According to DFT (LDA), Ag2PbSiSTe3 [Cm, no. 8] has a V/N of 27 Å³/atom.